LiMoOsAl [F4̄3m]
functional: MACE-MPA-0 (machine-learned potential)
remark: without LO-TO splitting
top zone-centre optical mode: 456 cm-1